- OH-terminated amorphous SiO$_2$ (4.1 OH nm⁻²), TaCl5 adsorbed on a full inhibitor layer of (dimethylamino)trimethylsilane (bound by SiMe3(NMe2) + H* → SiC3H9* + C2H7N; 2.8 per nm²), less one molecule per cell,, 1.45 nm² cell: ωB97M-V//r2SCAN+rVV10 (remark: not checked against measurements; one patch of a glass that a learned potential made; the slab has a lower form) adsorption energy of the intact molecule, negative when bound -0.97 eV